transition-state theory on r2SCAN+rVV10 (no better than guessing on published processes) run on bare Cu(111) versus AlN(0001), with NH2 on three in four of the top Al atoms and NH3 on the rest, initial uptake of HfCl4 after the inhibitor acetic acid (100 Pa; a full layer wherever it stays), precursor at 10 Pa (remark: this method missed its lab check on sticking probabilities; first steps on ideal surfaces, not a film's selectivity; this approach missed its lab check on selectivity; uptake on Cu(111) is rough) finished: log10 of the uptake selectivity for Cu(111) over AlN (ratio of rates) at 150 °C = 0.0, log10 of the uptake selectivity for Cu(111) over AlN (ratio of rates) at 250 °C = 0.0, log10 of the uptake selectivity for Cu(111) over AlN (ratio of rates) at 350 °C = 0.2